DFT results

nickel disilicide [Fm-3m, #225], random distribution of Pt on the Ni sublattice, 9% of Ni sites, equivalent to 2.9 per 100 total lattice sites; LDA on PBEsol geometries; DOS at EF: 0.30 states/(eV atom)